First-principles data

LiAl2O4H in P-3m1, no. 164 by r2SCAN meta-GGA -> formation energy from the elements -2.71 eV/atom
YWB4 in Pbam, no. 55 by r2SCAN meta-GGA -> formation energy from the elements -0.64 eV/atom
Pb2Pt3O8 in R-3m, no. 166 by r2SCAN meta-GGA -> formation energy from the elements -0.83 eV/atom
Ca3Sc4O8 in P4332, no. 212 by r2SCAN meta-GGA -> formation energy from the elements -3.36 eV/atom
Na2Cd3SnO6 in P3112 by HSE06 hybrid DFT -> formation energy from the elements -1.39 eV/atom
Ta3Tc in P4/mmm, no. 123 by r2SCAN meta-GGA -> formation energy from the elements -0.32 eV/atom
NH4ZnF3 in P-4m2, no. 115 by r²SCAN+rVV10 -> formation energy from the elements -1.53 eV/atom
Nb2In2N in P63/mmc, no. 194 by r2SCAN meta-GGA -> formation energy from the elements -0.54 eV/atom
BaMg4SnBi2 in R-3m, no. 166 by PBE0 -> formation energy from the elements -0.59 eV/atom
LiInSeS in P3m1 by r2SCAN meta-GGA -> formation energy from the elements -1.02 eV/atom
Ba2GeSb4S10 in P42/mbc, no. 135 by r²SCAN+rVV10 -> formation energy from the elements -0.92 eV/atom
MgSi2B6 in R3m, no. 160 by r2SCAN meta-GGA -> formation energy from the elements 0.03 eV/atom